| Compound | Space group | Case | Functional | Specific surface energy [J/m2] |
|---|---|---|---|---|
| (010) Mn2Fe3 surface | No. 15 | - | r2SCAN | 2.0 |
| (010) La2Ni3 surface | No. 64 | no spin | r2SCAN | 0.8 |
| (102) Sr2FeCrAsO3 surface | No. 129 | - | r2SCAN | 1.0 |
| (11-1) Ba2Rh2Pb surface | No. 15 | - | r2SCAN | 0.5 |